Crystal, Symmetry, Method, Result
orthorhombic nickel vanadium telluride NiV₂Te₅, Cmcm, r2SCAN+rVV10, "sizes of spin moments (with spin-orbit coupling, V) 1.45 μB"
Eu2PdAuIn4, Amm2, DFT-r2SCAN, "sizes of spin moments (with spin-orbit coupling, Eu) 6.79 μB; net spin moment (with spin-orbit coupling) 14.19 μB per formula unit"
rhombohedral vanadium tungsten fluoride VWF₆, R3̄, r2SCAN+U, "sizes of spin moments (with spin-orbit coupling, V) 2.19 μB; sizes of spin moments (with spin-orbit coupling, W) 1.03 μB; net spin moment (with spin-orbit coupling) 4.95 μB per formula unit"
trigonal francium sodium manganese chloride Fr₃NaMn₂Cl₈, P3̄m1, r2SCAN+U+rVV10, "sizes of spin moments (with spin-orbit coupling, Mn) 4.28 μB"
cubic LiGdAuIn intermetallic, F4̄3m, DFT-r2SCAN, "sizes of spin moments (with spin-orbit coupling, Gd) 7.10 μB"
CeNp2Zr3N6, C2/m, DFT-r2SCAN, "sizes of spin moments (with spin-orbit coupling, Np) 2.74 μB"
trigonal potassium cobalt neptunium chloride KCoNpCl₆, P312, r2SCAN+U+rVV10, "sizes of spin moments (with spin-orbit coupling, Co) 2.67 μB; sizes of spin moments (with spin-orbit coupling, Np) 3.55 μB"
rhombohedral barium ruthenium osmium oxide Ba₄Ru₃OsO₁₂, R3̄m, DFT-r2SCAN, "sizes of spin moments (with spin-orbit coupling, Os) 0.95 μB"
LiInPaSe3, P21/m, r2SCAN+rVV10, "sizes of spin moments (with spin-orbit coupling, Pa) 0.86 μB"
monoclinic rubidium lead neptunium telluride Rb₃Pb₂NpTe₆, C2/m, r2SCAN+rVV10, "sizes of spin moments (with spin-orbit coupling, Np) 3.04 μB"
monoclinic MnPt₃Ga intermetallic, C2/c, DFT-r2SCAN, "sizes of spin moments (with spin-orbit coupling, Mn) 3.91 μB"
tetragonal manganese nickel antimonide Mn₃Ni₁₂Sb, P4/mmm, DFT-r2SCAN, "sizes of spin moments (with spin-orbit coupling, Mn) 3.57 μB; net spin moment (with spin-orbit coupling) 17.64 μB per formula unit"
SrRuTeO6, P312, DFT-r2SCAN, "sizes of spin moments (with spin-orbit coupling, Ru) 1.16 μB"
monoclinic uranium hafnium selenide UHf₂Se₆, C2/m, r2SCAN+rVV10, "sizes of spin moments (with spin-orbit coupling, U) 1.82 μB; net spin moment (with spin-orbit coupling) 1.89 μB per formula unit"
tetragonal MnCuAu₄ intermetallic, P4/mmm, DFT-r2SCAN, "sizes of spin moments (with spin-orbit coupling, Mn) 4.16 μB"
rhombohedral potassium cerium thorium selenide K₃Ce₃ThSe₈, R3̄m, r2SCAN+rVV10, "sizes of spin moments (with spin-orbit coupling, Ce) 1.00 μB; net spin moment (with spin-orbit coupling) 0.99 μB per formula unit"